Simulation summary

formula & functional & Schottky barrier Φn [eV] \\
\hline
Ta(110)/TiO2(101) (anatase structure) & r2SCAN+rVV10 with HSE06 band edges & 0.00278 \\